DFT results

Calculations on tetragonal CaLa2Hg3 intermetallic in P4/mmm with HSEsol yield a cell volume per atom of 28.2 Å3/atom.